{"formula": "Ru₂Nb₂CN", "sg": "Pm", "xc": "PET-OMat-S (machine-learned potential)", "lowest optical-branch frequency at the BZ center (negative for an imaginary mode) [cm^-1]": 120.9}
{"formula": "Cd5Se3Te2", "sg": "Imm2", "case": "on the lattice of Hg5Se3Te2", "xc": "r2SCAN", "lowest optical-branch frequency at the BZ center (negative for an imaginary mode) [cm^-1]": 31.28}
{"formula": "GeSb2Se4", "sg": "R-3m", "case": "at 1 GPa", "xc": "LDA", "lowest optical-branch frequency at the BZ center (negative for an imaginary mode) [cm^-1]": 46.63}
{"formula": "Sn2CGe", "sg": "P63mc", "case": "-1.2% biaxial strain in the (10-10) plane", "xc": "r2SCAN", "lowest optical-branch frequency at the BZ center (negative for an imaginary mode) [cm^-1]": 38.24}
{"formula": "CuF3", "sg": "C2/m", "case": "-0.8% biaxial strain in the (001) plane", "xc": "PET-OMat-S+D3(BJ) (machine-learned potential)", "lowest optical-branch frequency at the BZ center (negative for an imaginary mode) [cm^-1]": 150.5}
{"formula": "InAlSb2", "sg": "R3m", "case": "on the lattice of InGaSb2", "xc": "r2SCAN", "lowest optical-branch frequency at the BZ center (negative for an imaginary mode) [cm^-1]": 31.04}
{"formula": "IrRhCdAl", "sg": "F-43m", "xc": "PBEsol", "lowest optical-branch frequency at the BZ center (negative for an imaginary mode) [cm^-1]": 155.2}
{"formula": "Cu₃RuTi₄", "sg": "P4mm", "xc": "PBEsol", "lowest optical-branch frequency at the BZ center (negative for an imaginary mode) [cm^-1]": 61.09}
{"formula": "CaNa₂Cl₄", "sg": "C2/m", "xc": "PBEsol", "lowest optical-branch frequency at the BZ center (negative for an imaginary mode) [cm^-1]": 55.94, "⟨ε_∞⟩": 2.619, "n_∞ (orientational average)": 1.619}
{"formula": "PtRhWV", "sg": "Pmmm", "case": "strained +4.5% in shear between [100] and [001]", "xc": "PET-OMat-S (machine-learned potential)", "lowest optical-branch frequency at the BZ center (negative for an imaginary mode) [cm^-1]": 84.01}
{"formula": "ordered HgS₀.₂₅Te₀.₇₅", "sg": "P3m1", "xc": "PBEsol", "lowest optical-branch frequency at the BZ center (negative for an imaginary mode) [cm^-1]": 16.31}
{"formula": "CrAu₂O₂", "sg": "P3̄m1", "xc": "r2SCAN", "lowest optical-branch frequency at the BZ center (negative for an imaginary mode) [cm^-1]": 15.83}
{"formula": "MgCaTe₂", "sg": "Cmcm", "xc": "r2SCAN", "lowest optical-branch frequency at the BZ center (negative for an imaginary mode) [cm^-1]": -64.96}
{"formula": "SnZr₂N", "sg": "R3m", "xc": "PBEsol", "lowest optical-branch frequency at the BZ center (negative for an imaginary mode) [cm^-1]": 88.13, "basal-plane ρ_e-ph at 300 K [μΩ·cm]": 12.67, "e-ph resistivity at 300 K (I ∥ c) [μΩ·cm]": 40.29, "electron-phonon coupling strength λ": 0.397, "mean free path of electrons at 300 K [nm]": 8.080}
{"formula": "tetragonal barium titanate", "xc": "PBEsol", "lowest optical-branch frequency at the BZ center (negative for an imaginary mode) [cm^-1]": -109.9, "⟨ε_∞⟩": 6.205, "n_∞ (orientational average)": 2.491, "double refraction (n_e − n_o)": -0.143, "experimental value": "electronic permittivity = 5.76 (square of refractive index), refractive index = 2.365 (at 546 nm), size of the birefringence = 0.056 (single crystal, at 546 nm, 298 K)"}
{"formula": "FeMn₃Ti₂", "sg": "R3̄m", "case": "at the lattice parameters of Sc₂Mn₃Fe", "xc": "SevenNet-0 (machine-learned potential)", "lowest optical-branch frequency at the BZ center (negative for an imaginary mode) [cm^-1]": 90.20}
{"formula": "W₂YNaO₈", "sg": "I4̄", "xc": "PET-OMAD-S (machine-learned potential)", "lowest optical-branch frequency at the BZ center (negative for an imaginary mode) [cm^-1]": 71.76}
{"formula": "LaRbO₂", "sg": "P6₃/mmc", "xc": "r2SCAN", "lowest optical-branch frequency at the BZ center (negative for an imaginary mode) [cm^-1]": 37.32, "⟨ε_∞⟩": 3.549, "n_∞ (orientational average)": 1.884, "double refraction (n_e − n_o)": -0.146}
{"formula": "MgCuAl", "sg": "Cmcm", "xc": "PET-OMAD-S (machine-learned potential)", "lowest optical-branch frequency at the BZ center (negative for an imaginary mode) [cm^-1]": 113.0}
{"formula": "SnGeSe4", "sg": "C2/m", "case": "+1.5% biaxial strain in the (100) plane, other dimensions held", "xc": "r2SCAN+D3(BJ)", "lowest optical-branch frequency at the BZ center (negative for an imaginary mode) [cm^-1]": 69.52}
{"formula": "Ti2CoGa", "sg": "F-43m", "xc": "SevenNet-l3i5 (machine-learned potential)", "lowest optical-branch frequency at the BZ center (negative for an imaginary mode) [cm^-1]": 93.61}
{"formula": "PdNiSn", "sg": "P42/mmc", "xc": "PET-OMat-S (machine-learned potential)", "lowest optical-branch frequency at the BZ center (negative for an imaginary mode) [cm^-1]": -47.36}
{"formula": "Al₂In₃Sc₃N₈", "sg": "P2/m", "case": "-1% [010] uniaxial strain", "xc": "PBEsol", "lowest optical-branch frequency at the BZ center (negative for an imaginary mode) [cm^-1]": 121.0, "⟨ε_∞⟩": 8.455, "n_∞ (orientational average)": 2.908}
{"formula": "VF₂Cl₂", "sg": "P2/c", "xc": "rVV10", "lowest optical-branch frequency at the BZ center (negative for an imaginary mode) [cm^-1]": 39.38}